DFT results

With r²SCAN+D3(BJ), we obtain for V3Te2 [I4/mmm] a density of states within about 0.2 eV of the Fermi level of 0.732 states/eV per atom.
Calculations on Sc2RuNi [P4/mmm] with DFT (LDA) yield a density of states within about 0.2 eV of the Fermi level of 0.430 states/eV per atom.
Calculations on a hexagonal NiP2W(10-10) slab [#194] (11.5 Å film) with DFT-PBEsol yield a density of states within about 0.2 eV of the Fermi level of 0.430 states/eV per atom.
Calculations on the (101) surface of SrNi2Ga2 [I4/mmm] (11.5 Å film) with DFT (LDA) yield a density of states within about 0.2 eV of the Fermi level of 0.573 states/eV per atom.
With r²SCAN+SOC, we obtain for the (110) surface of InGaAsSb [P4mm] (13.4 Å film) a density of states within about 0.2 eV of the Fermi level of 0.349 states/eV per atom.
With DFT-HSE06, we obtain for a monoclinic MoN7Ti4Zr2(001) slab [#12] (13.5 Å film) a density of states within about 0.2 eV of the Fermi level of 0.376 states/eV per atom.
Calculations on a (010) surface slab of FeGaSc4 (about 12 Å thick (on the ordered crystal's own axes), with Ti for the outermost Sc) with DFT-HSE06 yield a density of states within about 0.2 eV of the Fermi level of 0.611 states/eV per atom.
Calculations on a tetragonal LaPd4Sn6(001) slab [#121] (15.0 Å film) with DFT-PBEsol yield a density of states within about 0.2 eV of the Fermi level of 0.484 states/eV per atom.